Compound  Symmetry  Theory  Electronic DOS in a window of about ±0.2 eV centered on the Fermi energy [states/eV per atom]
TiIr3  P63/mmc, hexagonal  r2SCAN+SOC  0.832